Calculated properties

Compound  System  Functional  Remark  Result
indium zinc oxide (amorphous, 2 In per 1 Zn)  In atom (bonded to 6 O; 3.34 Å from the defect) at an O vacancy holding one H (charge -1; as H on metal; the missing O was bonded to 2 In and 2 Zn; nearest metals Zn at 1.8 Å, In at 1.8 Å, Zn at 2.3 Å, In at 2.3 Å and Zn at 3.3 Å)  LAK on r2SCAN geometries  such values missed their lab check, which had only other elements; a learned potential made the glass; the structure isn't a minimum in HSE06; it may ionize in a larger cell; metals trap two of the electrons, and in HSE06 such forms are almost never as stable as charge +1  quadrupole coupling C_Q of ¹¹⁵In -302 MHz
amorphous In-Ga oxide (In:Ga = 2:1)  In atom (bonded to 5 O; to 6 O without the defect; 3.63 Å from the defect) at interstitial H (charge -1; as H on metal; nearest metals In at 1.8 Å, In at 2.0 Å, In at 3.0 Å, In at 3.4 Å and Ga at 3.5 Å)  LAK on r2SCAN geometries  such values missed their lab check, which had only other elements; a learned potential made the glass; usually not the lowest form at this charge; includes a lasting rearrangement of the glass  quadrupole coupling C_Q of ¹¹⁵In 327 MHz
In2O3 with an amorphous structure  In atom (bonded to 5 O; 3.86 Å from the defect) at interstitial H (charge -1; as H on metal; nearest metals In at 1.9 Å, In at 2.0 Å, In at 2.8 Å, In at 3.3 Å and In at 3.6 Å)  LAK on r2SCAN geometries  such values missed their lab check, which had only other elements; a learned potential made the glass; usually not the lowest form at this charge  quadrupole coupling C_Q of ¹¹⁵In 90 MHz
indium gallium oxide (amorphous, 3 In per 1 Ga)  In atom (bonded to 6 O; 3.41 Å from the defect) at interstitial H (charge -1; as a hydroxyl; nearest metals In at 2.6 Å, In at 2.6 Å, In at 2.7 Å, In at 2.7 Å and In at 3.1 Å)  LAK on r2SCAN geometries  such values missed their lab check, which had only other elements; a learned potential made the glass; metals trap two of the electrons, and in HSE06 such forms are almost never as stable as charge +1; includes a lasting rearrangement of the glass  quadrupole coupling C_Q of ¹¹⁵In 158 MHz
amorphous In-Zn oxide (In:Zn = 5:1)  In atom (bonded to 6 O; 3.68 Å from the defect) at interstitial H (charge -1; as H on metal; nearest metals Zn at 1.7 Å, In at 2.0 Å, Zn at 2.5 Å, Zn at 3.2 Å and In at 3.3 Å)  r2SCAN meta-GGA  such values missed their lab check, which had only other elements; a learned potential made the glass; usually not the lowest form at this charge; the sign means little, as η is near 1  quadrupole coupling C_Q of ¹¹⁵In 158 MHz; field-gradient asymmetry η 0.93
amorphous mixed oxide of indium, gallium and zinc in the atomic proportions 10:1:1  In atom (bonded to 6 O at 2.06 to 2.51 Å), melt-quench model no. 6, without defects  r2SCAN with semicore states  such values missed their lab check, which had only other elements; a learned potential made the glass  quadrupole coupling C_Q of ¹¹⁵In -364 MHz
amorphous mixed oxide of indium, gallium and zinc in the atomic proportions 3:2:1  In atom (bonded to 5 O; to 6 O without the defect; 2.50 Å from the defect) at an O vacancy (charge 0; the missing O was bonded to 3 In; nearest metals In at 1.9 Å, In at 1.9 Å, In at 2.5 Å, In at 3.0 Å and Ga at 3.4 Å)  HSE06 on r2SCAN geometries  such values missed their lab check, which had only other elements; a learned potential made the glass  quadrupole coupling C_Q of ¹¹⁵In 202 MHz
amorphous mixed oxide of indium, gallium and zinc in the atomic proportions 3:1:1  In atom (bonded to 5 O; 3.75 Å from the defect) at interstitial H (charge -1; as H on metal; nearest metals Ga at 1.8 Å, In at 1.9 Å, Zn at 3.0 Å, In at 3.4 Å and In at 3.4 Å)  r2SCAN meta-GGA  such values missed their lab check, which had only other elements; a learned potential made the glass; usually not the lowest form at this charge  quadrupole coupling C_Q of ¹¹⁵In -218 MHz; field-gradient asymmetry η 0.63